Calculated properties

double perovskite Ba2MgMoO6 was studied in the Bethe-Salpeter equation (on r2SCAN's bands), where its Bethe-Salpeter binding energy Eb of the first singlet exciton equals 1.007 eV, its energy separation from S1 to the first bright excitonic state equals 612 meV, its total oscillator strength of the first bright excitonic transition equals 1.31 per nm³ and its singlet–triplet energy gap ΔEST equals 364.4 meV.

Cl6GaNS2 in Imm2 was studied in the Bethe-Salpeter equation (on r2SCAN's bands), where its Bethe-Salpeter binding energy Eb of the first singlet exciton equals 1.169 eV, its energy separation from S1 to the first bright excitonic state equals 0.000 meV, its total oscillator strength of the first bright excitonic transition equals 1.35 per nm³, its polarization-maximized oscillator strength of the lowest bright excitonic transition equals 4.0 per nm³ and its lowest-exciton singlet-triplet energy gap ΔEST equals 1519.0 meV.

Cl4Rb2Sr in I4/mmm was studied in the Bethe-Salpeter equation (on r2SCAN's bands), where its Bethe-Salpeter binding energy Eb of the first singlet exciton equals 1.281 eV, its energy separation from S1 to the first bright excitonic state equals 0.000 meV, its total oscillator strength of the first bright excitonic transition equals 3.05 per nm³, its polarization-maximized oscillator strength of the lowest bright excitonic transition equals 4.6 per nm³ and its singlet–triplet energy gap ΔEST equals 175.6 meV.

RbNaTiO3 in C2/c (gap: G0W0) was studied in the Bethe-Salpeter equation (on r2SCAN's bands), where its Bethe-Salpeter binding energy Eb of the first singlet exciton equals 1.786 eV, its energy separation from S1 to the first bright excitonic state equals 0.000 meV, its splitting between the lowest singlet and the first non-dark singlet equals 0.000 meV, its total oscillator strength of the first bright excitonic transition equals 0.17 per nm³, its polarization-maximized oscillator strength of the lowest bright excitonic transition equals 0.5 per nm³ and its singlet–triplet energy gap ΔEST equals 54.9 meV.

C2N4S2 in C2/m was studied in the Bethe-Salpeter equation (on r2SCAN's bands), where its Bethe-Salpeter binding energy Eb of the first singlet exciton equals 1.419 eV and its lowest-exciton singlet-triplet energy gap ΔEST equals 1201.1 meV.

Within the Bethe-Salpeter equation (on r2SCAN's bands), silver nitrate (AgNO3) in R3c is found to have a Bethe-Salpeter binding energy Eb of the first singlet exciton of 1.500 eV, an energy separation from S1 to the first bright excitonic state of 474 meV, a total oscillator strength of the first bright excitonic transition of 0.14 per nm³ and a singlet–triplet energy gap ΔEST of 326.3 meV.

Within the Bethe-Salpeter equation (on r2SCAN's bands), F2GeOSn in C2/m is found to have a Bethe-Salpeter binding energy Eb of the first singlet exciton of 0.431 eV, an energy separation from S1 to the first bright excitonic state of 80 meV, a splitting between the lowest singlet and the first non-dark singlet of 80 meV and a singlet–triplet energy gap ΔEST of 554.4 meV.

Within the Bethe-Salpeter equation (on r2SCAN's bands), Cl6Hg2Sn in C2/m is found to have a Bethe-Salpeter binding energy Eb of the first singlet exciton of 0.954 eV, an energy separation from S1 to the first bright excitonic state of 283 meV, a total oscillator strength of the first bright excitonic transition of 0.18 per nm³, a polarization-maximized oscillator strength of the lowest bright excitonic transition of 0.5 per nm³ and a singlet–triplet energy gap ΔEST of 245.6 meV.

Within the Bethe-Salpeter equation (on r2SCAN's bands), AsBrS in Pna2_1 is found to have a Bethe-Salpeter binding energy Eb of the first singlet exciton of 0.377 eV, an energy separation from S1 to the first bright excitonic state of 0.000 meV, a total oscillator strength of the first bright excitonic transition of 0.33 per nm³, a polarization-maximized oscillator strength of the lowest bright excitonic transition of 1.0 per nm³ and a singlet–triplet energy gap ΔEST of 141.1 meV.

Within the Bethe-Salpeter equation (on r2SCAN's bands), vacancy-ordered double perovskite potassium hexachlorotitanate (gap: G0W0) is found to have a Bethe-Salpeter binding energy Eb of the first singlet exciton of 1.653 eV, an energy of the first bright exciton relative to the lowest singlet of 444 meV, a total oscillator strength of the first bright excitonic transition of 1.00 per nm³, a polarization-maximized oscillator strength of the lowest bright excitonic transition of 1.0 per nm³ and a singlet–triplet energy gap ΔEST of 162.4 meV.

Within the Bethe-Salpeter equation (on r2SCAN's bands), AgCl5PdRb2 in P4/mmm is found to have a Bethe-Salpeter binding energy Eb of the first singlet exciton of 1.282 eV, an energy separation from S1 to the first bright excitonic state of 1067 meV, a total oscillator strength of the first bright excitonic transition of 1.92 per nm³, a polarization-maximized oscillator strength of the lowest bright excitonic transition of 2.9 per nm³ and a singlet–triplet energy gap ΔEST of 577.8 meV.

K2Be2O3 in R-3m (gap: G0W0) was studied in the Bethe-Salpeter equation (on r2SCAN's bands), where its Bethe-Salpeter binding energy Eb of the first singlet exciton equals 0.813 eV, its splitting between the lowest singlet and the first non-dark singlet equals 813 meV and its singlet–triplet energy gap ΔEST equals 57.6 meV.